Task: estimate the r²SCAN result for the (001) facet of PaC2 [#139] (film thickness 12.2 Å).
Answer: density of states within about 0.2 eV of the Fermi level 0.910 states/eV per atom

Task: estimate the r2SCAN+rVV10 result for a 2D sheet of YCl [#166] (3 layers thick).
Answer: density of states within about 0.2 eV of the Fermi level 1.797 states/eV per atom

Task: estimate the GGA-PBEsol result for a (111)-cut slab of AlZr3 (about 8 Å thick, with magnesium in place of the outermost aluminum).
Answer: density of states within about 0.2 eV of the Fermi level 1.567 states/eV per atom

Q: What does GGA-PBE give for the (10-10) facet of hcp Al [#194] (film thickness 12.3 Å) (remark: doubtful)?
A: The density of states within about 0.2 eV of the Fermi level is 0.433 states/eV per atom.

Task: estimate the GGA-PBEsol result for the (100) surface of Hf4PtCd [C2/m] (5.8 Å film).
Answer: density of states within about 0.2 eV of the Fermi level 2.108 states/eV per atom

Task: estimate the GGA-PBEsol result for the (100) surface of AgAuSn [I4mm] (9.2 Å film) (remark: doubtful).
Answer: density of states within about 0.2 eV of the Fermi level 0.338 states/eV per atom

Q: What does r²SCAN give for the (100) surface of D022-TiGa3 [I4/mmm] (7.6 Å film)?
A: The density of states within about 0.2 eV of the Fermi level is 0.668 states/eV per atom.

Q: What does LDA give for the (11-20) facet of AgCo [#187] (film thickness 6.8 Å)?
A: The density of states within about 0.2 eV of the Fermi level is 1.248 states/eV per atom, the spin polarisation near the Fermi level is -75.26 % and the largest spin moment on one atom is 1.768 μB.

Task: estimate the GGA-PBE result for the (10-10) facet of AlNbHfC [#164] (film thickness 8.3 Å).
Answer: density of states within about 0.2 eV of the Fermi level 0.623 states/eV per atom

Q: What does GGA-PBEsol give for the (100) facet of NiPdGe [#129] (film thickness 5.4 Å)?
A: The density of states within about 0.2 eV of the Fermi level is 0.509 states/eV per atom.

Task: estimate the GGA-PBEsol result for the (11-20) surface of HfNbCN [R3m] (6.4 Å film) (remark: doubtful).
Answer: density of states within about 0.2 eV of the Fermi level 0.453 states/eV per atom

Q: What does GGA-PBEsol give for ReW4 [#166]?
A: The density of states within about 0.2 eV of the Fermi level is 0.657 states/eV per atom.